Relaxed structures from a DFT study of these cases:
- an O vacancy with added H near the interface of SiO2 on Si0.75Ge0.25(001) strained to Si
- an O vacancy near the interface of SiO2 on Si0.75Ge0.25(001) strained to Si

They can include metastable forms and reference structures, such as a clean host or a free molecule. Learned potentials proposed many of the starting structures, and made any amorphous part.

A periodic cell (Ge20H7O68Si113, charge +1), relaxed in r2SCAN:
208
Lattice="10.8886 0 0 0 10.8886 0 0.5327 0.1803 30.2467" pbc="T T T"
O 8.328 2.713 0.247
O 2.816 8.199 0.153
Si 4.404 4.115 0.644
Si 1.658 7.102 0.593
Si 3.937 9.322 0.63
Si 1.287 1.283 0.712
Si 9.144 9.109 0.75
Si 7.25 1.57 0.762
Si 9.447 3.782 0.83
Si 7.455 7.382 0.761
Si 2.814 5.419 1.848
Si 5.582 8.207 1.943
Si 2.83 0.043 1.974
Si 8.326 5.528 1.966
Si 0.098 8.206 1.966
Si 5.685 2.772 2.059
Si 8.291 10.855 2.096
Si 0.047 2.61 2.176
Si 4.216 1.409 3.33
Si 1.501 4.074 3.318
Si 4.205 6.78 3.261
Si 1.471 9.557 3.345
Si 7.003 4.156 3.399
Si 9.702 6.811 3.377
Si 6.852 9.556 3.408
Si 9.612 1.284 3.52
Si 2.876 2.767 4.713
Ge 5.534 5.452 4.747
Si 2.872 8.176 4.656
Si 8.298 8.194 4.711
Si 8.313 2.762 4.783
Ge 0.141 5.415 4.761
Ge 0.124 10.827 4.842
Ge 5.51 10.915 4.791
Ge 1.537 6.838 6.132
Ge 6.945 6.848 6.146
Si 4.155 9.506 6.142
Ge 1.519 1.402 6.153
Ge 6.931 1.415 6.178
Si 4.189 4.086 6.162
Si 9.663 4.066 6.181
Si 9.609 9.485 6.194
Si 8.303 5.438 7.521
Si 5.544 8.202 7.531
Si 11.005 8.158 7.531
Si 2.845 10.879 7.532
Si 11.016 2.734 7.561
Si 5.547 2.761 7.551
Si 2.867 5.455 7.551
Si 8.291 10.894 7.552
Si 4.185 1.383 8.876
Si 9.637 1.381 8.922
Si 1.51 4.076 8.905
Si 6.946 4.092 8.897
Si 4.205 6.844 8.919
Si 9.652 6.798 8.883
Si 1.478 9.52 8.888
Si 6.914 9.542 8.903
Si 8.297 8.168 10.223
Si 2.883 2.741 10.275
Si 8.294 2.762 10.294
Ge 5.573 5.445 10.293
Ge 10.997 5.414 10.284
Si 2.85 8.216 10.287
Ge 5.519 10.914 10.284
Ge 10.995 10.864 10.294
Si 9.597 9.481 11.646
Ge 1.536 1.368 11.681
Ge 6.888 1.432 11.705
Si 4.217 4.077 11.696
Si 9.638 4.08 11.718
Ge 1.512 6.805 11.682
Ge 6.981 6.833 11.701
Si 4.159 9.579 11.712
Si 11.029 2.718 13.027
Si 10.94 8.123 13.017
Si 5.56 8.229 13.003
Si 8.224 10.838 12.978
Si 2.907 5.435 13.074
Si 8.324 5.448 13.135
Si 5.535 2.802 13.171
Si 2.854 10.924 13.173
Si 9.618 1.291 14.239
Si 1.526 4.056 14.391
Si 4.275 6.873 14.388
Si 1.417 9.432 14.35
Si 6.877 9.542 14.411
Si 6.964 4.132 14.544
Si 9.651 6.832 14.519
Si 4.185 1.468 14.592
Si 10.911 10.79 15.6
Si 8.397 2.65 15.695
Si 2.812 8.134 15.721
Ge 11.095 5.412 15.819
Si 8.286 8.279 15.802
Ge 5.769 5.749 15.933
Ge 5.571 10.915 15.888
Si 2.993 3.039 15.965
O 1.093 0.945 16.294
Si 10.072 3.631 17.005
Si 3.924 4.878 17.038
Si 7.289 1.162 17.107
Si 1.909 6.471 17.118
Si 3.942 9.629 17.095
Si 9.439 9.801 17.116
Si 0.815 2.031 17.463
O 2.328 2.664 17.496
Ge 6.944 7.273 17.498
O 8.364 10.938 17.707
H 2.999 10.555 17.782
O 6.617 2.13 18.279
H 9.616 3.986 18.364
O 10.107 8.937 18.353
O 1.198 7.074 18.48
O 4.705 4.104 18.564
Si 5.326 8.616 18.62
O 11.209 1.208 18.765
O 7.412 4.585 19.016
Si 6.275 3.464 19.085
O 9.605 6.419 19.144
Si 10.706 7.633 19.133
H 4.029 3.814 19.217
Si 8.009 6.106 19.344
O 5.929 9.898 19.47
O 4.744 7.563 19.754
Si 10.949 1.239 20.358
O 5.884 3.103 20.58
O 11.079 8.123 20.628
O 9.362 1.217 20.742
O 0.742 2.603 20.873
O 7.779 6.304 20.947
O 4.638 0.81 21.04
O 3.337 3.08 21.035
Si 5.65 10.434 20.977
O 0.716 10.769 20.958
Si 4.577 7.689 21.373
Si 4.733 2.364 21.458
O 1.626 4.977 21.634
Si 10.937 9.423 21.582
O 7.048 10.957 21.567
Si 1.866 3.365 21.734
O 3.056 7.283 21.731
Si 8.617 0.26 21.84
O 4.959 9.213 21.794
O 9.347 9.704 21.785
O 5.55 6.676 22.156
Si 7.045 6.118 22.394
Si 2.349 6.093 22.573
O 6.999 4.556 22.842
O 5.168 2.598 22.984
O 0.761 9.156 22.993
O 1.788 2.74 23.211
O 8.784 0.919 23.294
O 3.499 5.269 23.354
O 7.731 6.974 23.579
O 1.338 6.7 23.661
Si 6.213 3.526 23.829
H 2.145 3.192 23.985
Si 0.662 8.074 24.188
O 10.022 7.753 24.509
O 7.208 2.544 24.622
Si 8.097 1.192 24.729
O 5.368 4.391 24.899
Si 3.933 5.128 24.902
Si 8.581 7.224 24.943
O 7.175 10.799 25.136
O 2.763 4.187 25.526
O 1.383 8.646 25.492
O 4.033 6.58 25.58
O 8.711 5.815 25.743
O 9.307 1.444 25.763
O 7.938 8.368 25.897
O 5.423 8.837 25.952
H 2.833 10.624 26.105
Si 6.868 9.562 26.154
O 0.748 2.701 26.369
Si 4.53 7.676 26.671
Si 2.142 9.46 26.669
Si 2.025 3.575 26.836
Si 10.151 2.249 26.879
O 9.35 3.623 27.215
Si 8.96 5.2 27.227
O 3.234 8.416 27.299
O 3.1 2.633 27.584
O 6.918 10.202 27.645
O 5.264 4.176 27.654
O 1.613 4.81 27.782
O 5.394 6.854 27.777
O 1.068 9.969 27.767
O 10.17 6.048 27.923
O 5.362 1.466 27.968
O 10.352 1.213 28.111
O 7.589 5.37 28.056
Si 4.555 2.836 28.257
Si 6.009 5.46 28.339
Si 6.147 0.252 28.72
Si 0.574 5.548 28.777
Si 11.019 10.784 28.804
O 9.908 9.769 29.419
O 1.381 6.746 29.504
O 5.098 10.21 29.534
H 7.704 7.329 29.572
O 7.217 0.954 29.699
O 4.416 3.128 29.845
O 10.917 4.465 29.837
O 5.761 5.374 29.944
H 2.344 2.421 29.983
O 0.976 0.349 30.099

A periodic cell (Ge20H7O68Si113, charge +1), relaxed in r2SCAN:
208
Lattice="10.8886 0 0 0 10.8886 0 0.5327 0.1803 30.2467" pbc="T T T"
O 2.82 8.208 0.147
O 8.333 2.719 0.246
Si 4.418 4.12 0.641
Si 1.663 7.111 0.592
Si 3.941 9.329 0.627
Si 1.295 1.292 0.714
Si 7.259 1.573 0.764
Si 9.448 3.789 0.832
Si 7.462 7.388 0.76
Si 9.153 9.112 0.751
Si 2.822 5.425 1.841
Si 5.588 8.215 1.939
Si 2.837 0.051 1.973
Si 8.331 5.535 1.968
Si 0.106 8.212 1.968
Si 5.694 2.777 2.06
Si 8.302 10.86 2.096
Si 0.054 2.62 2.175
Si 4.223 1.416 3.329
Si 1.509 4.084 3.315
Si 4.21 6.788 3.255
Si 1.478 9.566 3.344
Si 7.009 4.164 3.4
Si 9.708 6.818 3.377
Si 6.858 9.563 3.406
Si 9.62 1.292 3.519
Si 2.882 2.776 4.71
Ge 5.539 5.462 4.742
Si 2.879 8.184 4.652
Si 8.304 8.202 4.709
Ge 5.517 0.035 4.789
Si 8.32 2.77 4.781
Ge 0.149 5.423 4.759
Ge 0.131 10.835 4.84
Ge 1.525 1.411 6.149
Ge 1.544 6.847 6.129
Ge 6.949 6.856 6.143
Si 4.161 9.514 6.138
Ge 6.937 1.424 6.176
Si 4.195 4.097 6.157
Si 9.67 4.074 6.179
Si 9.614 9.494 6.19
Si 5.553 2.775 7.546
Si 8.309 5.446 7.517
Si 2.874 5.464 7.547
Si 5.55 8.211 7.527
Si 11.011 8.168 7.527
Si 2.851 10.889 7.528
Si 8.298 10.903 7.549
Si 0.133 2.741 7.558
Si 4.189 1.4 8.867
Si 9.643 1.389 8.92
Si 1.515 4.084 8.9
Si 6.954 4.101 8.896
Si 9.656 6.809 8.877
Si 4.211 6.853 8.915
Si 1.482 9.53 8.883
Si 6.918 9.552 8.898
Si 8.302 8.179 10.218
Si 2.886 2.751 10.273
Si 8.302 2.769 10.293
Ge 11 5.422 10.273
Ge 5.58 5.456 10.289
Si 2.853 8.226 10.28
Ge 5.525 10.934 10.268
Ge 11.001 10.873 10.293
Si 9.601 9.49 11.644
Ge 1.537 1.379 11.683
Ge 6.893 1.438 11.702
Si 4.223 4.087 11.689
Si 9.649 4.088 11.713
Ge 1.512 6.812 11.67
Ge 6.989 6.845 11.698
Si 4.161 9.605 11.689
Si 11.036 2.731 13.034
Si 10.94 8.123 13.01
Si 5.565 8.265 12.972
Si 8.234 10.848 12.981
Si 2.908 5.446 13.059
Si 8.334 5.452 13.128
Si 5.539 2.808 13.163
Si 2.857 10.93 13.17
Si 9.614 1.312 14.25
Si 4.268 6.922 14.335
Si 1.408 9.439 14.342
Si 1.548 4.063 14.392
Si 6.881 9.549 14.409
Si 6.966 4.145 14.53
Si 9.661 6.829 14.522
Si 4.179 1.485 14.587
Si 10.894 10.785 15.597
Si 8.387 2.666 15.711
Si 2.793 8.123 15.709
Ge 11.116 5.411 15.823
Ge 5.718 5.766 15.84
Si 8.281 8.269 15.802
Ge 5.599 10.956 15.878
Si 3.004 3.052 15.982
O 1.091 0.901 16.317
Si 10.086 3.627 17.001
Si 3.932 9.661 17.032
Si 4.037 4.803 17.109
Si 1.957 6.428 17.129
Si 9.429 9.791 17.118
Si 7.295 1.191 17.159
Si 0.816 2.013 17.463
O 2.32 2.645 17.482
Ge 6.965 7.172 17.478
O 8.356 10.926 17.717
H 3.044 10.542 17.839
O 6.638 2.116 18.349
O 10.117 8.92 18.346
H 9.646 3.985 18.363
O 4.874 4.214 18.426
O 1.232 7.07 18.487
Si 5.399 8.654 18.459
O 11.208 1.208 18.779
Si 6.2 3.51 19.061
O 7.482 4.522 19.109
O 9.624 6.404 19.144
Si 10.723 7.619 19.124
Si 8.04 6.041 19.363
H 3.948 6.935 19.351
O 5.961 9.77 19.505
O 4.587 7.565 19.727
Si 10.912 1.206 20.363
O 5.78 3.159 20.567
O 11.099 8.102 20.622
O 9.319 1.121 20.714
O 0.633 2.573 20.94
O 4.681 0.79 20.982
O 7.799 6.335 20.958
Si 5.652 10.404 20.972
O 0.708 10.745 20.963
O 3.224 2.924 21.255
Si 4.706 2.349 21.451
Si 4.516 7.672 21.467
Si 10.956 9.392 21.591
O 7.048 10.828 21.613
O 1.577 4.927 21.668
O 3.01 7.213 21.724
Si 1.756 3.3 21.832
O 4.886 9.196 21.769
O 9.369 9.645 21.835
Si 8.617 0.191 21.854
O 5.549 6.656 22.107
Si 7.057 6.1 22.388
Si 2.307 6.02 22.604
O 7 4.544 22.828
O 5.233 2.519 22.97
O 0.813 9.112 22.987
O 8.785 0.896 23.285
O 1.516 2.787 23.337
O 3.502 5.239 23.354
O 7.674 6.97 23.598
O 1.34 6.664 23.706
Si 6.234 3.487 23.809
H 1.975 3.186 24.085
Si 0.652 8.049 24.193
O 9.996 7.741 24.443
O 7.254 2.549 24.626
Si 8.123 1.185 24.727
O 5.375 4.346 24.878
Si 3.952 5.101 24.901
Si 8.569 7.218 24.936
O 7.194 10.8 25.145
O 2.775 4.193 25.548
O 4.082 6.568 25.549
O 1.328 8.616 25.521
O 8.72 5.811 25.732
O 9.344 1.43 25.75
O 7.954 8.367 25.901
O 5.438 8.837 25.946
H 2.821 10.585 26.061
Si 6.884 9.562 26.16
O 0.768 2.705 26.389
Si 4.549 7.666 26.655
Si 2.135 9.437 26.663
Si 10.167 2.243 26.876
Si 2.045 3.575 26.86
O 9.354 3.613 27.202
Si 8.973 5.193 27.215
O 3.238 8.391 27.269
O 3.121 2.624 27.59
O 5.281 4.175 27.648
O 6.931 10.193 27.653
O 1.642 4.807 27.811
O 5.407 6.851 27.767
O 1.096 9.972 27.78
O 10.191 6.039 27.899
O 5.388 1.467 27.961
O 7.606 5.372 28.049
O 10.361 1.206 28.109
Si 4.578 2.834 28.256
Si 6.026 5.459 28.335
Si 6.16 0.251 28.723
Si 0.583 5.553 28.779
Si 11.032 10.784 28.808
O 9.923 9.765 29.417
O 1.377 6.76 29.503
O 5.1 10.217 29.53
H 7.715 7.334 29.57
O 7.228 0.951 29.704
O 4.439 3.126 29.843
O 10.913 4.477 29.837
O 5.776 5.376 29.939
H 2.353 2.428 29.982
O 0.98 0.358 30.104

A periodic cell (Ge20H7O68Si113, net moment 1 μB), relaxed in HSE06:
208
Lattice="10.8886 0 0 0 10.8886 0 0.5327 0.1803 30.2467" pbc="T T T"
O 2.817 8.201 0.176
O 8.32 2.72 0.272
Si 4.409 4.128 0.64
Si 1.663 7.103 0.611
Si 3.934 9.324 0.649
Si 1.283 1.283 0.718
Si 7.246 1.573 0.775
Si 7.459 7.39 0.782
Si 9.152 9.117 0.76
Si 9.437 3.787 0.853
Si 2.823 5.427 1.859
Si 2.817 0.04 1.984
Si 8.318 5.532 1.983
Si 0.097 8.206 1.976
Si 5.583 8.213 1.956
Si 5.676 2.775 2.059
Si 8.291 10.859 2.104
Si 0.047 2.612 2.183
Si 4.206 1.413 3.329
Si 1.502 4.079 3.319
Si 4.204 6.789 3.27
Si 6.992 4.159 3.402
Si 9.696 6.816 3.382
Si 1.466 9.557 3.353
Si 6.852 9.562 3.414
Si 9.609 1.289 3.526
Si 2.872 2.772 4.713
Ge 5.529 5.457 4.749
Si 2.868 8.183 4.659
Si 8.294 8.198 4.712
Ge 5.503 0.035 4.79
Si 8.306 2.768 4.781
Ge 0.138 5.419 4.759
Ge 0.119 10.829 4.844
Ge 1.528 6.847 6.129
Ge 6.94 6.853 6.147
Si 4.148 9.514 6.142
Ge 1.514 1.408 6.152
Ge 6.923 1.424 6.178
Si 4.183 4.091 6.159
Si 9.656 4.072 6.178
Si 9.603 9.487 6.192
Si 5.539 2.773 7.55
Si 8.298 5.441 7.52
Si 2.859 5.461 7.536
Si 5.536 8.209 7.526
Si 10.996 8.167 7.531
Si 2.84 10.887 7.532
Si 8.287 10.896 7.541
Si 11.005 2.738 7.555
Si 4.177 1.398 8.87
Si 9.627 1.382 8.91
Si 1.504 4.084 8.885
Si 6.941 4.098 8.897
Si 4.188 6.849 8.9
Si 9.64 6.807 8.878
Si 1.469 9.53 8.884
Si 6.91 9.55 8.889
Si 8.283 8.177 10.215
Si 2.87 2.759 10.262
Si 8.285 2.751 10.285
Ge 10.992 5.417 10.262
Ge 5.552 5.455 10.277
Si 2.843 8.223 10.27
Ge 5.525 10.93 10.264
Ge 10.986 10.877 10.291
Si 9.58 9.493 11.637
Ge 1.524 1.394 11.674
Ge 6.88 1.43 11.716
Si 4.208 4.08 11.687
Si 9.64 4.069 11.685
Ge 1.503 6.81 11.659
Ge 6.944 6.852 11.683
Si 4.161 9.594 11.674
Si 11.021 2.736 13.042
Si 10.926 8.127 12.987
Si 5.54 8.268 12.999
Si 8.217 10.834 12.998
Si 8.287 5.418 13.051
Si 2.903 5.453 13.051
Si 2.874 10.945 13.124
Si 5.513 2.797 13.169
Si 9.594 1.311 14.259
Si 1.43 9.469 14.267
Si 1.538 4.09 14.383
Si 9.58 6.808 14.41
Si 4.241 6.913 14.358
Si 6.855 9.557 14.449
Si 6.946 4.149 14.506
Si 4.162 1.463 14.599
Si 10.912 10.759 15.548
Si 8.326 2.644 15.714
Ge 11 5.423 15.716
Si 2.789 8.191 15.673
Ge 5.728 5.777 15.829
Si 8.24 8.182 15.765
Si 2.976 3.048 15.966
Ge 5.571 10.956 15.959
O 1.057 0.865 16.339
Si 10.052 3.63 16.926
Si 1.706 6.595 16.979
Si 9.472 9.666 17.006
Si 4.38 4.457 17.137
Si 3.957 9.595 17.107
Si 7.377 1.102 17.229
Si 0.766 2.02 17.433
O 2.256 2.67 17.443
Ge 6.957 7.139 17.503
O 8.432 10.797 17.573
O 5.508 3.514 17.868
H 3.029 10.489 17.851
H 3.621 5.148 18.215
H 9.672 4.048 18.283
O 10.075 8.892 18.317
O 1.144 7.126 18.423
Si 5.357 8.537 18.605
O 7.174 1.825 18.686
O 11.146 1.282 18.776
Si 6.534 3.261 19.07
Si 10.682 7.638 19.141
O 7.656 4.426 19.217
O 9.622 6.406 19.216
Si 8.051 5.997 19.397
O 5.96 9.829 19.441
O 4.758 7.523 19.758
Si 10.893 1.272 20.364
O 5.734 3.194 20.455
O 11.096 8.162 20.61
O 9.316 1.199 20.759
O 4.674 0.82 20.922
O 0.634 2.635 20.922
Si 5.641 10.419 20.919
O 0.692 10.806 20.944
O 7.749 6.351 20.964
O 3.22 2.967 21.21
Si 4.697 2.373 21.373
Si 4.561 7.692 21.362
Si 10.941 9.453 21.566
O 7.03 10.881 21.578
O 1.585 4.982 21.651
O 3.045 7.271 21.716
O 4.893 9.235 21.743
Si 8.589 0.227 21.839
Si 1.765 3.362 21.801
O 9.352 9.691 21.791
O 5.54 6.733 22.206
Si 7.026 6.144 22.403
Si 2.329 6.095 22.559
O 6.976 4.583 22.844
O 5.235 2.55 22.889
O 0.77 9.184 22.977
O 8.752 0.878 23.298
O 1.533 2.83 23.303
O 3.47 5.271 23.352
O 7.731 6.974 23.6
O 1.342 6.731 23.658
Si 6.2 3.501 23.775
H 1.966 3.255 24.047
Si 0.664 8.104 24.166
O 10.026 7.784 24.499
O 7.207 2.552 24.598
Si 8.084 1.201 24.721
O 5.317 4.311 24.863
Si 3.923 5.112 24.882
Si 8.593 7.245 24.941
O 7.164 10.824 25.18
O 2.735 4.224 25.547
O 1.373 8.683 25.476
O 4.084 6.557 25.566
O 9.304 1.472 25.744
O 8.743 5.847 25.758
O 7.95 8.39 25.899
O 5.433 8.832 25.969
H 2.852 10.627 26.126
Si 6.872 9.569 26.169
O 0.754 2.703 26.396
Si 4.539 7.66 26.66
Si 2.145 9.459 26.661
Si 10.148 2.253 26.868
Si 2.027 3.584 26.851
O 9.358 3.632 27.215
Si 8.975 5.211 27.228
O 3.228 8.39 27.267
O 3.119 2.646 27.576
O 5.302 4.166 27.658
O 6.907 10.193 27.67
O 1.616 4.793 27.827
O 5.388 6.845 27.782
O 1.08 9.964 27.772
O 10.183 6.045 27.942
O 5.361 1.465 27.994
O 10.338 1.193 28.085
O 7.603 5.388 28.054
Si 4.567 2.844 28.258
Si 6.024 5.461 28.338
Si 6.145 0.251 28.739
Si 0.577 5.545 28.803
Si 11.02 10.783 28.793
O 9.923 9.768 29.43
O 1.387 6.738 29.528
H 7.711 7.332 29.596
O 5.099 10.22 29.563
O 7.214 0.955 29.715
O 4.407 3.155 29.839
O 10.907 4.479 29.869
O 5.777 5.375 29.943
H 2.374 2.419 30.008
O 0.969 0.376 30.082

A periodic cell (Ge20H7O68Si113, charge -1), relaxed in HSE06:
208
Lattice="10.8886 0 0 0 10.8886 0 0.5327 0.1803 30.2467" pbc="T T T"
O 2.814 8.2 0.176
O 8.315 2.72 0.272
Si 4.411 4.126 0.641
Si 1.661 7.1 0.615
Si 1.284 1.284 0.72
Si 3.931 9.323 0.655
Si 7.242 1.572 0.78
Si 7.459 7.393 0.786
Si 9.154 9.12 0.763
Si 9.433 3.786 0.855
Si 2.823 5.424 1.861
Si 2.812 0.039 1.991
Si 8.317 5.533 1.988
Si 0.096 8.205 1.98
Si 5.581 8.213 1.961
Si 5.673 2.775 2.065
Si 8.288 10.859 2.109
Si 0.041 2.608 2.185
Si 4.202 1.413 3.337
Si 1.499 4.076 3.323
Si 4.201 6.788 3.276
Si 6.989 4.16 3.41
Si 9.694 6.817 3.389
Si 1.462 9.557 3.361
Si 6.849 9.562 3.421
Si 9.604 1.29 3.534
Si 2.868 2.772 4.723
Si 2.865 8.182 4.668
Si 8.292 8.199 4.721
Ge 5.501 0.036 4.8
Si 8.302 2.769 4.791
Ge 0.137 5.419 4.766
Ge 5.526 5.458 4.759
Ge 0.115 10.831 4.854
Ge 1.525 6.848 6.141
Ge 1.509 1.41 6.164
Ge 6.92 1.426 6.191
Si 4.177 4.094 6.171
Si 9.653 4.073 6.187
Ge 6.936 6.855 6.159
Si 4.144 9.514 6.151
Si 9.599 9.489 6.204
Si 8.296 5.443 7.532
Si 5.531 8.211 7.539
Si 10.993 8.169 7.544
Si 2.837 10.888 7.544
Si 11.001 2.742 7.568
Si 5.536 2.776 7.563
Si 2.854 5.464 7.553
Si 8.284 10.899 7.557
Si 4.171 1.403 8.883
Si 9.624 1.388 8.927
Si 1.495 4.089 8.904
Si 6.938 4.101 8.913
Si 9.636 6.809 8.891
Si 4.186 6.852 8.919
Si 1.467 9.531 8.898
Si 6.902 9.553 8.903
Si 8.275 8.177 10.227
Si 2.866 2.764 10.278
Si 8.281 2.756 10.305
Ge 10.982 5.422 10.285
Ge 5.552 5.458 10.297
Si 2.839 8.226 10.291
Ge 5.517 10.936 10.279
Ge 10.988 10.885 10.305
Si 9.578 9.496 11.64
Ge 1.526 1.399 11.696
Ge 6.869 1.44 11.735
Si 4.205 4.083 11.707
Si 9.628 4.077 11.716
Ge 1.501 6.809 11.683
Ge 6.945 6.852 11.708
Si 4.154 9.605 11.696
Si 10.918 8.137 12.996
Si 5.533 8.269 13.011
Si 8.214 10.839 12.998
Si 11.03 2.752 13.06
Si 8.272 5.418 13.099
Si 2.905 5.452 13.076
Si 5.505 2.805 13.201
Si 2.875 10.959 13.159
Si 9.584 1.329 14.253
Si 1.432 9.467 14.279
Si 1.54 4.095 14.42
Si 9.601 6.802 14.432
Si 4.215 6.944 14.378
Si 6.854 9.562 14.45
Si 6.905 4.165 14.566
Si 4.155 1.491 14.654
Si 10.897 10.765 15.524
Si 8.326 2.652 15.724
Si 2.705 8.135 15.708
Ge 11.087 5.507 15.757
Si 8.241 8.179 15.752
Ge 5.637 5.784 15.894
Ge 5.577 10.952 15.971
Si 2.984 3.103 16.051
O 1.034 0.864 16.332
Si 10.072 3.676 16.88
Si 9.492 9.646 16.989
Si 1.986 6.359 17.089
Si 3.942 9.565 17.071
Si 7.404 1.083 17.236
Si 4.265 4.56 17.306
Si 0.737 2.027 17.414
O 2.239 2.631 17.486
Ge 6.966 7.136 17.49
O 8.458 10.771 17.598
O 5.597 3.565 17.734
H 3.057 10.473 17.853
O 10.181 8.835 18.235
H 9.68 4.043 18.251
O 1.239 6.998 18.458
Si 5.362 8.533 18.573
O 7.177 1.824 18.683
H 3.835 4.884 18.687
O 11.083 1.298 18.755
Si 6.533 3.283 18.992
Si 10.771 7.576 19.078
O 7.677 4.422 19.231
O 9.652 6.392 19.19
Si 8.081 5.995 19.367
O 5.96 9.827 19.422
O 4.771 7.524 19.744
Si 10.863 1.275 20.34
O 5.679 3.223 20.359
O 11.124 8.149 20.559
O 9.294 1.2 20.767
O 4.674 0.829 20.883
O 0.61 2.629 20.919
O 7.773 6.371 20.94
Si 5.631 10.422 20.89
O 0.669 10.806 20.909
O 3.198 2.956 21.206
Si 4.691 2.389 21.307
Si 4.569 7.697 21.339
Si 10.931 9.434 21.502
O 1.573 4.979 21.65
O 7.012 10.871 21.58
O 3.057 7.263 21.705
O 4.874 9.247 21.723
O 9.336 9.66 21.725
Si 8.577 0.196 21.818
Si 1.746 3.356 21.786
O 5.558 6.757 22.199
Si 7.047 6.164 22.369
Si 2.331 6.093 22.54
O 5.257 2.568 22.818
O 6.993 4.603 22.82
O 0.741 9.179 22.931
O 8.764 0.802 23.3
O 1.512 2.835 23.296
O 3.468 5.265 23.34
O 1.352 6.74 23.645
O 7.758 6.982 23.58
Si 6.212 3.503 23.721
H 1.965 3.259 24.028
Si 0.67 8.118 24.134
O 7.222 2.543 24.536
O 10.046 7.789 24.525
Si 8.086 1.189 24.697
O 5.324 4.287 24.83
Si 3.937 5.099 24.861
Si 8.601 7.252 24.929
O 7.15 10.836 25.194
O 1.4 8.729 25.422
O 2.749 4.224 25.547
O 4.111 6.541 25.551
O 9.3 1.48 25.726
O 8.741 5.854 25.754
O 7.946 8.394 25.885
O 5.429 8.833 25.974
Si 6.868 9.571 26.168
H 2.881 10.636 26.162
O 0.757 2.705 26.387
Si 4.539 7.649 26.649
Si 2.151 9.459 26.646
Si 2.031 3.585 26.843
Si 10.147 2.253 26.85
O 9.361 3.634 27.204
Si 8.975 5.214 27.219
O 3.214 8.366 27.245
O 3.118 2.645 27.576
O 5.305 4.161 27.651
O 6.905 10.184 27.676
O 1.613 4.79 27.823
O 5.384 6.84 27.78
O 1.069 9.948 27.752
O 10.183 6.044 27.939
O 5.36 1.459 27.991
O 7.603 5.386 28.048
O 10.337 1.187 28.064
Si 4.568 2.841 28.255
Si 6.024 5.457 28.334
Si 6.143 0.247 28.741
Si 0.575 5.541 28.802
Si 11.025 10.782 28.778
O 9.93 9.776 29.432
O 1.385 6.732 29.53
H 7.71 7.334 29.599
O 5.094 10.22 29.566
O 7.21 0.955 29.716
O 4.413 3.153 29.835
O 10.901 4.475 29.865
O 5.778 5.371 29.938
O 0.992 0.386 30.049
H 2.382 2.437 30.031
